Calculated properties

Calculations on the reaction O-H* + Ru(cymene)(chd) → O-Ru(cymene)(chd·H)* (Ru(cymene)(chd) = (1,3-cyclohexadiene)(p-cymene)ruthenium) on methylated a-SiO₂ (SiOCH model) with 2.8 Si-CH₃ and 1.4 OH per nm² (surface cell area 1.45 nm²) with HSE06-D3(BJ)//r²SCAN+rVV10 (remark: r2SCAN+rVV10 missed its lab check on barriers; a lower path may exist; one patch of a glass that a learned potential made; the slab may have a lower form) yield an E_a from the adsorbed state of 1.03 eV and an apparent activation energy relative to the separated reactants of 0.00 eV.

Calculations on the reaction Si-H* + SiHCl3 → Si-SiHCl2* + HCl (ligand exchange on a hydrogen-ended surface) on Si(100)-(2×1) with H-Si-Si-H surface dimers (1.18 nm² supercell) with ωB97M-V//r²SCAN+rVV10 (remark: not checked against measurements) yield an activation barrier from the adsorbed state of 2.10 eV, a TS energy vs. separated reactants of 1.74 eV, an activation energy of the reverse reaction starting from the adsorbed products of 1.38 eV and an overall barrier height, largest energy difference between any state and a later, higher one, counting desorption of 2.10 eV.

Calculations on the reaction H* + H* → H2(g) (recombinative desorption) at the two atoms of one dimer (Ge-H and Ge-H) on H-covered Si(001)-2×1, with its top layer of Ge (2.36 nm² supercell) with ωB97M-V//r²SCAN+rVV10 (remark: r2SCAN+rVV10 missed its lab check on barriers) yield an activation energy barrier (E_a) of 2.61 eV and an activation energy of the reverse reaction starting from the adsorbed products of 1.04 eV.

Calculations on the reaction [C5H7O2]* + MoOCl4 → Cl* + [C5H7O2]MoOCl3* at a full inhibitor layer of acetylacetone (enol) (bound by Hacac + OH* → C5H7O2* + H2O; 3.6 per nm²) on a-Al₂O₃ with a surface OH coverage of 7.2 per nm² (surface cell area 1.11 nm²) with r²SCAN+rVV10 (remark: not checked against measurements; a higher saddle may lie on the way; an unconfirmed saddle; one patch of a glass that a learned potential made; the adsorbed precursor is ionized, so this holds only at about one per cell; the slab has a lower form) yield an E_a from the adsorbed state of 3.12 eV.

With rev-vdW-DF2//r²SCAN+rVV10, we obtain for the reaction SiH2Cl* + H* → SiH2* + HCl(g) (elimination from an adsorbed fragment; the group's Cl leaves with the other site's H, and its Si atom bonds to that site) at an atom of a step's edge and a top atom bonded to it (C-SiH2Cl and Si-H) on otherwise H-covered 4H-SiC(0001) with bilayer steps (2.62 nm² cell) (remark: not checked against measurements) an E_act, measured from the start of the reaction coordinate of 2.68 eV and an activation energy of the reverse reaction starting from the adsorbed products of 0.33 eV.

Calculations on the reaction C2F3O2* + H2 → CF3COOH + H* at a full inhibitor layer of CF3COOH (bound by CF3COOH + NH2* → C2O2F3* + NH3; 3.4 per nm²) on a-Si₃N₄ slab terminated by NH₂ (4.3 nm⁻²) and NH (4.3 nm⁻²) (surface cell area 1.16 nm²) with rev-vdW-DF2//r²SCAN+rVV10 (remark: r2SCAN+rVV10 missed its lab check on layers' densities and losses; its edge-sharing tetrahedra may be unusually reactive; one patch of a glass that a learned potential made; the slab has a lower form) yield an E_a from the adsorbed state of 1.92 eV, an apparent activation energy relative to the separated reactants of 1.80 eV, a reaction energy to the adsorbed products, relative to the separated reactants of 0.20 eV, a reaction energy from the separated reactants to the separated products of 0.99 eV and an energy required to desorb the gaseous product of 0.79 eV.